Simulation summary

Within r2SCAN, an O atom (bonded to 3 Ga; to 1 In and 2 Ga without the defect; 1.60 Å from the defect) at interstitial H (charge -1; as a hydroxyl; nearest metals Ga at 2.4 Å, In at 2.7 Å, Ga at 2.8 Å, Ga at 3.0 Å and Ga at 3.0 Å) in amorphous 3:2:1 indium-gallium-zinc oxide (remark: such values missed their lab check; a learned potential made the glass; metals trap two of the electrons, and in HSE06 such forms are almost never as stable as charge +1) is found to have an oxygen-17 quadrupolar coupling C_Q of -3.17 MHz and a quadrupolar asymmetry parameter η$_Q$ of 0.31.

An O atom (bonded to 2 In and 1 Ga; 2.46 Å from the defect) at interstitial H (charge +1; as a hydroxyl; nearest metals Ga at 2.4 Å, Ga at 2.5 Å, Ga at 3.2 Å, Ga at 3.2 Å and In at 3.5 Å) in amorphous In-Ga-Zn oxide (In:Ga:Zn = 2:3:1) was studied in r2SCAN (remark: such values missed their lab check; a learned potential made the glass; includes a lasting rearrangement of the glass), where its oxygen-17 quadrupolar coupling C_Q equals 4.32 MHz and its quadrupolar asymmetry parameter η$_Q$ equals 0.40.